Calculated properties

Formula	Symmetry	System	Method	Result
CaNiGeSi2	I4mm	-	HISS	electronic density of states near the Fermi level (within about 0.2 eV) 0.221 states/eV per atom
trigonal Pt3SSe2Te3	P3m1, no. 156	+3% strain along [1-100], no Poisson relaxation	r2SCAN+D3(BJ)	electronic density of states near the Fermi level (within about 0.2 eV) 0.291 states/eV per atom; strain energy per atom 10.16 meV per atom; σ (uniaxial, tension positive) 4.741 GPa
rhombohedral Zr2AlN	R-3m, no. 166	lattice fixed to that of Zr2InN	r²SCAN	electronic density of states near the Fermi level (within about 0.2 eV) 0.398 states/eV per atom; mean Fermi velocity ⟨v_F⟩ 4.513 10⁵ m/s
trigonal YSc3C2Te2	P3m1, no. 156	-	LDA	electronic density of states near the Fermi level (within about 0.2 eV) 0.308 states/eV per atom
tetragonal MgPtSi	P4/nmm, no. 129	-	PBEsol	electronic density of states near the Fermi level (within about 0.2 eV) 0.534 states/eV per atom
tetragonal CuAuSn	I4/mmm, no. 139	(001)-plane biaxial strain: +0.5%	r2SCAN+SOC	electronic density of states near the Fermi level (within about 0.2 eV) 0.286 states/eV per atom; strain energy per atom 0.387 meV per atom; average in-plane normal stress (+ tensile, − compressive) 0.562 GPa
tetragonal Zr2TiCu	P4/mmm, no. 123	-	WC	electronic density of states near the Fermi level (within about 0.2 eV) 0.783 states/eV per atom; mean Fermi velocity ⟨v_F⟩ 3.103 10⁵ m/s
trigonal HfTi2Cu3	P-3m1, no. 164	-	PBEsol	electronic density of states near the Fermi level (within about 0.2 eV) 0.929 states/eV per atom; spin polarization P close to the Fermi level 14.88 %; G_H 32.78 GPa; VRH-averaged elastic modulus E 91.22 GPa; C11 190.8 GPa; C12 102.5 GPa
tetragonal HfPb2	P4/nmm, no. 129	-	HSE06	electronic density of states near the Fermi level (within about 0.2 eV) 0.557 states/eV per atom
cubic Ba2Sb	Fm-3m, no. 225	lattice fixed to that of Ba2As	HISS+SOC	electronic density of states near the Fermi level (within about 0.2 eV) 0.449 states/eV per atom; mean Fermi velocity ⟨v_F⟩ 4.998 10⁵ m/s
orthorhombic Au2TeS	Cmc21, no. 36	-	HSE06	electronic density of states near the Fermi level (within about 0.2 eV) 0.209 states/eV per atom
tetragonal NaBVO4	I-4, no. 82	-	PBEsol	electronic density of states near the Fermi level (within about 0.2 eV) 0.410 states/eV per atom; spin polarization P close to the Fermi level 100 %; G_H 29.79 GPa; VRH-averaged elastic modulus E 78.23 GPa; C11 116.5 GPa; C12 38.83 GPa